## Ba2Au4Ga3Sb [P-4m2, no. 115], Ge_Sb, substituted fraction x = 1/4
DFT-r2SCAN results
density of states within about 0.4 eV of the Fermi energy: 0.456 states/eV per atom

## Hg5ZnTe6 [P3m1, no. 156], Cd_Hg (site 3 of 5), substituted fraction x = 1/15
vdW-DF2 results
remark: doubtful: it includes the strain energy of another functional's geometry
ΔE_sub: -1.0 eV